{"compound": "SnGe6S3Te4", "space_group": "Cm", "system": "neutral S vacancy (next to 3 Ge), 28-atom cell, from the pure elements", "method": "r²SCAN", "remark": "doubtful: it includes the strain energy of another functional's geometry", "defect formation energy [eV]": 1.5}
{"compound": "chromium tungsten nitride (CrWN₂)", "space_group": "No. 8", "method": "GGA-PBEsol", "average DOS within approximately ±0.4 eV of the Fermi level [states/eV per atom]": 0.459, "largest on-site spin moment [Bohr magnetons]": 2.070}
{"compound": "Ti₂Ag intermetallic", "space_group": "No. 139", "method": "HSE12s", "average DOS within approximately ±0.4 eV of the Fermi level [states/eV per atom]": 0.481}
{"compound": "magnesium vanadium oxide (Mg₂VO₄)", "space_group": "No. 227", "method": "optB88-vdW", "average DOS within approximately ±0.4 eV of the Fermi level [states/eV per atom]": 0.370, "DOS spin polarization near EF [%]": 99.88, "largest on-site spin moment [Bohr magnetons]": 0.944}
{"compound": "NaO₂Br", "space_group": "No. 14", "system": "(010) face, 17.0 Å thin film", "method": "MS-PBEl", "electron affinity χ [eV]": 1.9}
{"compound": "Mg₄Au₃Cu intermetallic", "space_group": "No. 166", "system": "neutral Mg-on-Cu antisite, pure-element reservoirs, 32-atom supercell", "method": "HSE", "remark": "doubtful: it includes the strain energy of another functional's geometry", "defect formation energy [eV]": 0.1}
{"compound": "barium iridium palladium oxide (BaIrPdO₆)", "space_group": "No. 149", "system": "(11-20) face, 5.2 Å thin film", "method": "HSE", "remark": "doubtful", "theoretical VBM–CBM gap [eV]": 1.2}
{"compound": "MoNi2Si2", "space_group": "P4/mbm", "system": "(100) surface, 16.8 Å film", "method": "rVV10", "average DOS within approximately ±0.2 eV of the Fermi level [states/eV per atom]": 0.422}